Simulation summary

SevenNet-l3i5+D3(BJ) (machine-learned potential) run on Pb2HfZrO6 [R3m, no. 160], biaxially strained by -1.2% in the (11-20) plane finished: energy relative to the unstrained cell = 3.014 meV/atom, mean in-plane stress, positive in tension = -2.802 GPa